First-principles data

We ran LDA on MgBePN₃ (Cm, monoclinic) and found that its volume per atom is 9 Å³ per atom. When Si₂STeSe₂ (Cm, monoclinic) is calculated with LDA (remark: doubtful: it relaxed to a cell whose proportions differ from the given one's by over 8%), the formation enthalpy is -0.3 eV/atom. We ran r2SCAN on BaSrS2O6 (R-3) (remark: doubtful: two programs disagree under PBEsol) and found that its CBM effective mass is 1.58 m_0. When Ti3Rh (Cmcm) is calculated with PET-OMAD-S (machine-learned potential), the formation enthalpy is -0.5 eV/atom. We ran revTPSS on SrPdCuGe₂ (I4̄m2, tetragonal) and found that its N(E) within ~0.2 eV of E_F is 0.462 states/eV per atom. We ran Stillinger-Weber (force field) on ZnCd₃SSeTe₂ (Cm, monoclinic) and found that its Hill-averaged shear modulus G_H is 26.42 GPa, its Young's modulus E in the Hill approximation is 68.13 GPa, its maximum zone-centre vibrational frequency of the computational cell is 392.5 cm^-1, its Cd₄SSeTe₂–Zn₄SSeTe₂ mixing energy (I4̄2m endmembers as reference) is 6.529 meV/atom, its Poisson's ratio ν_H in the Hill approximation is 0.289 and its polycrystalline longitudinal sound velocity is 3.993 km s⁻¹. When Re₂CoGa (F4̄3m, cubic) (lattice parameters set to Mn₂CoGa values) is calculated with WC, the magnetization M is 0.4 μ_B/atom. We ran rVV10 on epsilon-indium(II) selenide and found that its volume per atom is 31 Å³ per atom.